{"compound": "Fe2VB4", "space_group": "Immm, orthorhombic", "method": "DFT-PBEsol", "total magnetic moment per atom [μB/atom]": 0.3}
{"compound": "CaPtIn", "space_group": "Pnma", "method": "r2SCAN+rVV10", "total magnetic moment per atom [μB/atom]": 0.0}
{"compound": "YInSe3", "space_group": "R3m", "method": "rev-vdW-DF2", "total magnetic moment per atom [μB/atom]": 0.0}
{"compound": "Zr5Sc2O13", "space_group": "P-1, triclinic", "method": "DFT-r2SCAN", "total magnetic moment per atom [μB/atom]": 0.0}
{"compound": "hexagonal GaYO3", "space_group": "P63cm, hexagonal", "method": "HSEsol", "total magnetic moment per atom [μB/atom]": 0.0}
{"compound": "Ni7GeO16", "space_group": "P-3m1, trigonal", "method": "r2SCAN+U+rVV10", "total magnetic moment per atom [μB/atom]": 0.0}
{"compound": "Gd3SbO7", "space_group": "Cmcm, orthorhombic", "method": "DFT-r2SCAN", "remark": "the magnetic order is undecided", "total magnetic moment per atom [μB/atom]": 0.0}
{"compound": "Zn2CaAs2", "space_group": "P-3m1, trigonal", "method": "rev-vdW-DF2", "total magnetic moment per atom [μB/atom]": 0.0}
{"compound": "Ta5As4", "space_group": "I4/m, tetragonal", "method": "r2SCAN+rVV10", "total magnetic moment per atom [μB/atom]": 0.0}
{"compound": "GaRu4Mn2Ge", "space_group": "R-3m, rhombohedral", "method": "DFT-r2SCAN", "total magnetic moment per atom [μB/atom]": 0.0}
{"compound": "inverse spinel zinc orthostannate", "space_group": "Imma, orthorhombic", "method": "r2SCAN+rVV10", "total magnetic moment per atom [μB/atom]": 0.0}
{"compound": "SnPt4Ni3", "space_group": "I4/mmm, tetragonal", "method": "DFT-r2SCAN", "total magnetic moment per atom [μB/atom]": 0.4}
{"compound": "Pt7ScGe2", "space_group": "I4/mmm, tetragonal", "method": "DFT-r2SCAN", "total magnetic moment per atom [μB/atom]": 0.0}
{"compound": "BaNbS3", "space_group": "P63/mmc", "method": "DFT-PBEsol", "total magnetic moment per atom [μB/atom]": 0.0}
{"compound": "CuLi2P", "space_group": "P63/mmc, hexagonal", "method": "r2SCAN+rVV10", "total magnetic moment per atom [μB/atom]": 0.0}
{"compound": "SnPbBe2P4", "space_group": "I-4, tetragonal", "method": "DFT-r2SCAN", "total magnetic moment per atom [μB/atom]": 0.0}